K3ScSi2O7 (P63/mmc), holes
functional: r2SCAN + spin-orbit coupling
highest power factor over relaxation time (300 K): 7.6 ×10¹⁰ W/(m K² s)
highest power factor over relaxation time (600 K): 15 ×10¹⁰ W/(m K² s)
highest power factor over relaxation time (900 K): 26 ×10¹⁰ W/(m K² s)